Calculated properties

Calculations on a Ge atom (bonded to 3 Si at 2.38 to 2.40 Å and 1 Ge at 2.43 Å; 3.8 Å from the defect's centre; 0.7 Å into the Si0.5Ge0.5 from the interface) at a Ge vacancy (charge 0; 3.5 Å into the Si0.5Ge0.5 from the interface) in a stack of pseudomorphic Si0.5Ge0.5 on Si(001) with PBEsol ΔSCF on HSE06 geometries (remark: atoms' shifts narrowly missed their lab check; one small model of the interface) yield a ΔBE (Ge 2p, same atom, with defect minus without) of -0.13 eV, a Ge 2p initial-state shift referenced to the same atom without the defect of -0.07 eV and a screening part of the defect-induced Ge 2p core-level shift (same atom, with vs. without the defect) of -0.06 eV.
Calculations on a P substitutional adjacent to a S substitutional (P(Ge)–S(Ge)) in diamond-cubic Ge [No. 227] (at the measured lattice, charge +1, atom: Ge with 1 S at 2.37 Å and 3 Ge at 2.42 to 2.47 Å, 2.4 Å from the defect) with PBEsol ΔSCF on r2SCAN geometries (remark: such values missed their lab check; one k-point can split like atoms by about 0.3 eV; less sure, as charge may have moved towards the hole) yield a Ge 2p core-level shift relative to the perfect crystal of 0.64 eV.